r²SCAN run on Sc4Ni2RhZn in R-3m finished: Zn 3d orbital occupancy per atom = 9.9, centre of gravity of the occupied Zn 3d states with respect to the Fermi energy = -7.49 eV
r²SCAN run on trigonal CsTlMo2O8 in P-3m1 finished: Mo 4d orbital occupancy per atom = 3.4, band center ε_4d − E_VBM of occupied Mo states = -3.10 eV, O 2p orbital occupancy per atom = 4.8, band center ε_2p − E_VBM of occupied O states = -1.48 eV
r²SCAN run on Mg4HfPd5 in P4/mmm finished: Hf 5d orbital occupancy per atom = 2.9, centre of gravity of the occupied Hf 5d states with respect to the Fermi energy = -3.05 eV, Pd 4d orbital occupancy per atom = 9.5, centre of gravity of the occupied Pd 4d states with respect to the Fermi energy = -3.41 eV
r²SCAN run on TbNiAl4 in Cmcm finished: Tb 5d orbital occupancy per atom = 2.5, centre of gravity of the occupied Tb 5d states with respect to the Fermi energy = -2.55 eV, Ni 3d orbital occupancy per atom = 8.9, centre of gravity of the occupied Ni 3d states with respect to the Fermi energy = -2.60 eV, Al 3p orbital occupancy per atom = 2.2, centre of gravity of the occupied Al 3p states with respect to the Fermi energy = -3.50 eV